{"formula": "fluorinated monoclinic HfO2(-111) surface (18.3 F/nm²)", "case": "surface Hf atom (bonded to 4 F and 4 O; 2.2 Å below the adsorbate-free surface's top heavy atom) beside intact adsorbed ZnEt2, coverage 0.76 per nm²", "xc": "PBEsol ΔSCF on r2SCAN+rVV10 geometries", "remark": "its lab check passed, but had no case like this; the surface is metastable, as it has a lower form; its calibration, in a metal, may not carry over; a bond of the surface opens; less sure, as electrons probably drifted into a level that the hole pulls down; less sure for a transition metal in a compound", "Hf 4f7/2 binding energy (referenced to the vacuum level of the adsorbate-free surface, calibrated to one measured line) [eV]": 24.21}